First-principles data

## Nb4Ag in I4/m
PBEsol+DMFT results
long-time d-shell moment in the paramagnet (maximum over sites): 0.127 μB
max. d-shell μ$_{inst}$: 1.748 μB
quasiparticle mass enhancement: 1.123